With r2SCAN+rVV10, we obtain for Mg3Pd3In3Sb8 [R3m, no. 160] (spin polarisation off) a mass density of 6.29 g cm⁻³, a cohesive energy Ec of 3.25 eV per atom and a density of states at the Fermi level of 0.277 per eV per atom.
Calculations on TiP-type HfAs (spin polarisation off) with r2SCAN+rVV10 yield a mass density of 10.75 g cm⁻³, a cohesive energy Ec of 6.05 eV per atom and a density of states at the Fermi level of 0.282 per eV per atom.
Calculations on Co2Ru5 [C2/m, no. 12] with r²SCAN yield a mass density of 11.57 g cm⁻³, a signed distance to the hull of all other phases (positive above) of 24 meV per atom, a cohesive energy Ec of 5.82 eV per atom and a density of states at the Fermi level of 0.81 per eV per atom.
With r²SCAN, we obtain for NbCrSn4 [F222, no. 22] a mass density of 7.82 g cm⁻³, a signed distance to the hull of all other phases (positive above) of 88 meV per atom, a cohesive energy Ec of 3.80 eV per atom and a density of states at the Fermi level of 0.53 per eV per atom.
With r²SCAN, we obtain for TiMo6Co [R-3m, no. 166] a mass density of 9.38 g cm⁻³, a signed distance to the hull of all other phases (positive above) of 72 meV per atom, a cohesive energy Ec of 5.43 eV per atom and a density of states at the Fermi level of 0.46 per eV per atom.
With r2SCAN+U, we obtain for NiSc3O6 [R3, no. 146] a mass density of 4.34 g cm⁻³ and a signed distance to the hull of all other phases (positive above) of 110 meV per atom.
Calculations on Sc2CrMoN5 [P21/m, no. 11] with r²SCAN yield a mass density of 4.92 g cm⁻³, a signed distance to the hull of all other phases (positive above) of 87 meV per atom, a cohesive energy Ec of 5.80 eV per atom and a density of states at the Fermi level of 0.07 per eV per atom.
With r²SCAN, we obtain for Na2NiBr4 [Pbam] a mass density of 3.98 g cm⁻³, a signed distance to the hull of all other phases (positive above) of 51 meV per atom and a cohesive energy Ec of 3.02 eV per atom.